When CdI$_4$Li$_2$ (Cmmm, no. 65) is calculated with PBEsol, the enthalpy of formation is -1.1 eV per atom.